Computed values

Mg3SbN (space group Pm-3m, #221), (210) face | DFT (r2SCAN) | surface energy: 1.1 J/m2
K2Ba3F8 (space group P-3m1, #164), (01-11) face | r2SCAN+rVV10 | surface energy: 0.4 J/m2
ScAl7O12 (space group R3c), (01-15) surface | DFT (r2SCAN) | surface energy: 1.9 J/m2
CaYAlHfO6 (space group P-1, #2), (-112) face | DFT (r2SCAN) | surface energy: 1.4 J/m2